Calculated properties

ruthenium thermal ALD on the Ru(0001) surface by alternating RuF5 and (CH3)2NNH2 pulses, doses: 10 Pa for 2 s then 100 Pa for 10 s, with 5 s purges by a mean-field microkinetic model on optB88-vdW//rev-vdW-DF2 (worse than guessing on published processes) (remark: this model missed its lab check; no growth of Ru; that may be false, as this functional puts deposition too far uphill) → net areal density of Ru atoms added per cycle at 100 °C 0.00 atoms/nm², net areal density of Ru atoms added per cycle at 300 °C 0.00 atoms/nm², net areal density of Ru atoms added per cycle at 400 °C 0.00 atoms/nm²